| compound | system | theory | remark | result |
|---|---|---|---|---|
| bare (111) face of copper | tetrakis(dimethylamido)hafnium adsorbed on a full inhibitor layer of CF3COOH (bound by CF3COOH → C2O2F3* + ½ H2; 6.1 per nm²), less one molecule per cell,, 1.48 nm² surface unit cell | transition-state theory on r²SCAN+rVV10 | not checked against measurements; with estimated vibrations | Arrhenius activation energy of molecular desorption (250 °C) 1.08 eV; log10 of the prefactor of molecular desorption in s⁻¹ (250 °C) 22.3; log10 of the rate constant of molecular desorption in s⁻¹ (150 °C) 9.4; log10 of the rate constant of molecular desorption in s⁻¹ (250 °C) 11.9 |
| amorphous SiO2 surface with an OH density of 4.1 nm⁻² | (1,3-cyclohexadiene)(p-cymene)ruthenium adsorbed on a full inhibitor layer of (dimethylamino)trimethylsilane (bound by SiMe3(NMe2) + H* → SiC3H9* + C2H7N; 2.8 per nm²), less one molecule per cell,, 1.45 nm² surface unit cell | transition-state theory on ωB97M-V//r²SCAN+rVV10 | not checked against measurements; one patch of a glass that a learned potential made; the slab has a lower form; with estimated vibrations | Arrhenius activation energy of molecular desorption (250 °C) 0.95 eV; log10 of the rate constant of molecular desorption in s⁻¹ (150 °C) 7.6; log10 of the rate constant of molecular desorption in s⁻¹ (250 °C) 9.8; log10 of the rate constant of molecular desorption in s⁻¹ (350 °C) 11.3 |